Computed values

| Formula | Space group | System | Functional | Remark | Result | lab value |
|---|---|---|---|---|---|---|
| HfGeZrTiO8 | P2 | - | DFT (PBE) | - | static dielectric constant 19.3 | - |
| alpha-WSi2(110) surface | - | 11.3 Å thick | DFT (PBE) | doubtful: it includes the strain energy of another functional's geometry | surface energy per unit area 2.27 J/m² | - |
| ordered Al0.75In0.25Sb | P-43m | neutral antisite Al on the In sublattice, periodic cell with 32 atoms | DFT (PBE) | - | computed width of the largest electronic gap close to E_F 0.809 eV; computed gap between the highest occupied and lowest unoccupied levels 0.809 eV | - |
| PbSiGe2(010) surface | Cm | 4.2 Å thick | DFT (r2SCAN) | doubtful: it includes the strain energy of another functional's geometry | surface energy per unit area 0.67 J/m² | - |
| Ag | - | (0001) film, about 7 Å thick, with Ni for the outermost Ag | DFT (PBE) | - | avg. NN distance r_NN 2.684 Å; thickness between the outermost atoms 4.166 Å; nearest-neighbor distance between a substituted site and the rest of the film 2.684 Å | - |
| ordered GaP0.5Sb0.5(100) surface | Pmn21 | 6.2 Å thick | SevenNet-l3i5 (machine-learned potential) | - | surface energy per unit area 0.46 J/m² | - |
| IrPtSi2 | P21/m | - | SevenNet-l3i5 (machine-learned potential) | - | cell volume per atom 15.1 Å³/atom | - |
| Sb2InP3(11-20) surface | P-6m2 | 6.9 Å thick | r²SCAN+D3(BJ) | doubtful | electronic DOS in a window of about ±0.2 eV centered on the Fermi energy 0.266 states/eV per atom | - |
| TiW | Cmmm | - | DFT (r2SCAN) | - | electronic DOS in a window of about ±0.2 eV centered on the Fermi energy 1.312 states/eV per atom; mean Fermi velocity ⟨v_F⟩ 4.153 10⁵ m/s | - |
| PbSn3O8(100) surface | Cmmm | 10.2 Å thick | PBE+D3 | - | ionization potential (IP) 7.09 eV | - |
| ordered Ge0.5Sn2.5N4 | F-43m | neutral N-site vacancy (next to 4 Sn), 28-atom cell, chemical potentials of the pure elements | DFT (PBEsol) | - | defect formation energy 1.51 eV | - |
| h-BN-type MgO(11-20) surface | - | 10.5 Å thick | LAK | - | conduction band minimum below the vacuum level 2.03 eV | MgO (Fm-3m): electron affinity 1 eV |
| cubic KBH4(110) surface | F-43m | 4.7 Å thick | RPBE+D3 | - | surface energy per unit area 0.25 J/m² | - |
| Hf2SnSiO8 | I-4m2 | neutral Hf vacancy (4-fold site), 24-atom cell, from the pure elements | DFT-LDA | - | defect formation energy 18.11 eV | - |
| Ta2NbGe6 | C222 | - | PET-MAD-S 1.6 (machine-learned potential) | - | S-wave velocity of the polycrystalline material 3.355 km/s; Debye characteristic temperature from elastic data 436.5 K | - |
| rock-salt NiO(110) surface | - | 7.3 Å thick | DFT (PBEsol) | not the ground state; doubtful | surface energy per unit area 0.99 J/m² | - |
| Li3FeN2 | C2/c | neutral antisite Li on the Fe sublattice, periodic cell with 24 atoms | DFT (PBEsol) | - | electronic DOS in a window of about ±0.4 eV centered on the Fermi energy 0.338 states/eV per atom; spin polarisation of the electronic states near the Fermi level 11.74 %; M_tot per cell 5.676 μ_B; largest atomic spin magnetic moment 1.675 μ_B | - |
| ordered PtS0.5SeTe0.5 | Pm | neutral H at an interstitial site, periodic cell with 24 atoms | PBE+D3(BJ) | - | max. displacement of host atoms 0.492 Å | - |
| ordered LiFeP0.25As0.75 | Amm2 | - | SevenNet-l3i5 (machine-learned potential) | - | compression modulus 65 GPa | - |
| Ta2NbSi6(001) surface | C222 | 6.6 Å thick | vdW-DF-C09 | - | work function φ 4.22 eV | - |
| InAl2As3 | P3m1 | substitutional Mg on the Al site (site 1 of 2), -1% biaxial strain in the (0001) plane (cubic {111}), 1 in 8 substituted | LAK | - | computed width of the largest electronic gap close to E_F 1.757 eV; computed gap between the highest occupied and lowest unoccupied levels 0.000 eV | - |
| ordered InAs0.25P0.75 | P-43m | substitutional Sn on the P site, 1 out of 12 | DFT (PBE) | - | cell length a 6.058 Å; average distance from the impurity site to the 4 nearest atoms 2.773 Å; lattice volume change on a per-atom basis 2.211 % | - |
| HfZr2N3 | I4/mmm | - | DFT (PBE) | - | compression modulus 255 GPa | - |
| ZrBeSi | P63/mmc | - | DFT (PBEsol) | - | cell length a 3.720 Å; c-axis length 7.131 Å | a = 3.71, c = 7.19 Å (filled NiAs type, X-ray diffraction) |